DFT results

Crystal & Space group & Theory & Spin polarization of the current (negative for minority spin) [%] & ω$_{p}$,min over all directions [eV] & ω$_{p}$ (maximum over directions) [eV] & ρλ figure of merit [10⁻¹⁶ Ω m²] & Resistivity–mean free path product along the most favorable axis [10⁻¹⁶ Ω m²] & ρλ figure of merit along the least favorable axis [10⁻¹⁶ Ω m²] \\
\hline
CsCl-type nitinol & - & r2SCAN meta-GGA & 0.00 & 5.87 & 5.87 & 5.6 & 5.6 & 5.6 \\
molybdenum mononitride & P6$_{3}$/mmc, No. 194 & r2SCAN meta-GGA & 0.00 & 3.40 & 8.06 & 7.9 & 5.9 & 25.1 \\
Ta$_{3}$PbS$_{6}$ & P6$_{3}$/mcm, No. 193 & r2SCAN meta-GGA & 0.00 & 0.60 & 2.76 & 38.6 & 26.4 & 548.9 \\
BaGe$_{5}$ & Imma, No. 74 & r2SCAN meta-GGA & 0.00 & 1.81 & 7.73 & 21.8 & 9.0 & 109.9 \\
MgTi4C3 & R-3m & r2SCAN meta-GGA & 0.00 & 2.25 & 2.80 & 22.7 & 19.4 & 34.3 \\
ZnSc$_{2}$S & Cmcm, No. 63 & r2SCAN meta-GGA & 0.00 & 2.71 & 3.77 & 17.4 & 14.4 & 23.8 \\
Hf2B3 & Cmcm & r2SCAN meta-GGA & 0.00 & 3.80 & 5.11 & 16.9 & 11.7 & 22.6 \\
Hf3Ge2 & P4/mbm & r2SCAN meta-GGA & 0.00 & 3.30 & 3.75 & 16.1 & 13.2 & 18.2 \\